DFT results

According to transition-state theory on r2SCAN+rVV10, the reaction O-H* + Ru(tmm)(CO)3 → O-Ru(CO)3(tmm·H)* (Ru(tmm)(CO)3 = tricarbonyl(trimethylenemethane)ruthenium) at a full inhibitor layer of (dimethylamino)dimethyl(octyl)silane (bound by SiMe2(nOct)(NMe2) + H* → SiC10H23* + C2H7N; 0.7 per nm²) on methylated amorphous SiO2 (a model of SiOCH), with 2.8 Si-CH3 and 1.4 OH per nm² (1.45 nm² cell, gas at 10 Pa) (remark: not checked against measurements; one patch of a glass that a learned potential made; the product can fall back, so it assumes a further step that takes 1 s; the slab may have a lower form; with estimated vibrations) has a log10 of the net turnover frequency in s⁻¹ at 150 °C, neglecting competing reactions of -30.1, a log10 of the net turnover frequency in s⁻¹ at 250 °C, neglecting competing reactions of -27.0 and a log10 of the net turnover frequency in s⁻¹ at 350 °C, neglecting competing reactions of -24.9.

According to rev-vdW-DF2, the Ru(0001) surface reaction step RuCl₂(CO)₃(s) + BH₂(s) → RuCl(CO)₃(s) + BH₂Cl(s), with (s) denoting an adsorbed surface species (remark: this method missed its lab check; only an estimate, as no saddle converged) has an activation energy E_a (reference: reactants adsorbed separately) of 0.48 eV.

According to HSE06 on r2SCAN geometries, an O atom (bonded to 1 In, 1 Ga and 1 Zn; 3.23 Å from the defect) at interstitial H (charge +1; as a hydroxyl; nearest metals Ga at 2.3 Å, Ga at 2.3 Å, Zn at 2.5 Å, In at 2.9 Å and In at 3.0 Å) in amorphous InGaZnO4 of low density (5.53 g/cm³) (remark: such values missed their lab check; a learned potential made the glass; includes a lasting rearrangement of the glass) has a C_Q (e²qQ/h) of ¹⁷O of 5.45 MHz.

At the ωB97M-V//ωB97X-D3(BJ) level, the gas-phase reaction MoOF4 + Si(OH)3(Si(OH)3) → MoO(Si(OH)3)F3 + SiF(OH)3 (second reactant: a molecular model of an oxygen vacancy, which is an Si-Si bond; surface modeled: silica) (remark: not checked against measurements) shows a ΔH of reaction at 298 K of -97.5 kJ/mol, a Gibbs free energy of reaction at 100 °C and 1 bar of -107.4 kJ/mol, a Gibbs free energy of reaction at 200 °C and 1 bar of -110.2 kJ/mol, a Gibbs free energy of reaction at 300 °C and 1 bar of -113.1 kJ/mol and a Gibbs free energy of reaction at 400 °C and 1 bar of -115.9 kJ/mol.